First-principles data

Q: What does DFT (r2SCAN) give for cubic TiCoZnAl (F-43m)?
A: The plasma frequency is 0.84 eV, the rms Fermi velocity is 2.06 ×10⁵ m/s and the resistivity times mean free path is 160 ×10⁻¹⁶ Ω m².

Q: What does DFT (r2SCAN) give for tetragonal BaSc<sub>4</sub>Zn<sub>5</sub> (P4/mmm)?
A: The plasma frequency is 3.63 eV, the rms Fermi velocity is 3.87 ×10⁵ m/s, the resistivity times mean free path is 15.7 ×10⁻¹⁶ Ω m², the lowest plasma frequency is 2.42 eV, the highest plasma frequency is 4.10 eV and the resistivity times mean free path along best axis is 12.2 ×10⁻¹⁶ Ω m².

Task: estimate the DFT (r2SCAN) result for tetragonal CaMnFeP<sub>2</sub> (I-4m2).
Answer: plasma frequency 1.68 eV, rms Fermi velocity 2.62 ×10⁵ m/s, resistivity times mean free path 46.7 ×10⁻¹⁶ Ω m², lowest plasma frequency 1.57 eV, highest plasma frequency 1.74 eV and resistivity times mean free path along best axis 44.8 ×10⁻¹⁶ Ω m²

Q: What does DFT (r2SCAN) give for PtCuAu14 (Amm2)?
A: The plasma frequency is 6.72 eV, the rms Fermi velocity is 10.3 ×10⁵ m/s, the resistivity times mean free path is 11.9 ×10⁻¹⁶ Ω m², the lowest plasma frequency is 6.31 eV, the highest plasma frequency is 7.25 eV and the resistivity times mean free path along best axis is 10.3 ×10⁻¹⁶ Ω m².

Task: estimate the DFT (r2SCAN) result for orthorhombic La<sub>2</sub>Zn<sub>3</sub>Ge (Fmmm).
Answer: plasma frequency 2.32 eV, rms Fermi velocity 2.91 ×10⁵ m/s, resistivity times mean free path 29.2 ×10⁻¹⁶ Ω m², lowest plasma frequency 1.91 eV, highest plasma frequency 2.55 eV and resistivity times mean free path along best axis 24.4 ×10⁻¹⁶ Ω m²

Q: What does DFT (r2SCAN) give for tetragonal LiPaPt<sub>6</sub> (P4/mmm)?
A: The plasma frequency is 4.22 eV, the rms Fermi velocity is 4.01 ×10⁵ m/s, the resistivity times mean free path is 12.4 ×10⁻¹⁶ Ω m², the lowest plasma frequency is 3.79 eV, the highest plasma frequency is 4.42 eV and the resistivity times mean free path along best axis is 11.8 ×10⁻¹⁶ Ω m².

Task: estimate the DFT (r2SCAN) result for trigonal Sr<sub>2</sub>Pd<sub>9</sub>Sn<sub>4</sub> (P-3m1).
Answer: plasma frequency 4.86 eV, rms Fermi velocity 6.35 ×10⁵ m/s, resistivity times mean free path 14.3 ×10⁻¹⁶ Ω m², lowest plasma frequency 3.36 eV, highest plasma frequency 5.46 eV and resistivity times mean free path along best axis 11.5 ×10⁻¹⁶ Ω m²

Q: What does DFT (r2SCAN) give for Ni₁₀Si₂Tm (#129)?
A: The plasma frequency is 2.99 eV, the rms Fermi velocity is 2.27 ×10⁵ m/s, the resistivity times mean free path is 14.4 ×10⁻¹⁶ Ω m², the lowest plasma frequency is 2.74 eV, the highest plasma frequency is 3.10 eV and the resistivity times mean free path along best axis is 13.6 ×10⁻¹⁶ Ω m².